With r²SCAN, we obtain for FeCoSn2 (space group P4/mmm) a net magnetic moment μ of 0.51 μ_B/atom.